First-principles data

formula	system	method	remark	result
Si4O5N2 on Si(001)	Si dangling bond (backed by three Si, a centre of the Pb family) with added O near the interface, 0.9 Å into the Si from interface 1	HSE06 hybrid DFT	one site in one model; a lower structure may be missing; the passivant also bonds to other atoms; its rebonding leaves an atom further out short of a bond; this method missed its lab check	transition level above valence band of Si (+1/0) 0.20 eV; transition level above valence band of Si (0/-1) 1.02 eV
a single Ni adatom on Ta(110) under 1.5% of biaxial tension	-	r2SCAN+rVV10	not checked against measurements	hopping diffusion barrier in the easiest direction 0.515 eV